Simulation summary

crystal  symmetry  system  functional  total nitrogen spin population [electrons]  total silicon spin population [electrons]  total tantalum spin population [electrons]
beta-Si3N4  P63/m  Ta on Si's site, charge 0, spin 1/2, about Cs symmetry  DD-PBE0 on HSE06 geometries  0.24  0.14  0.62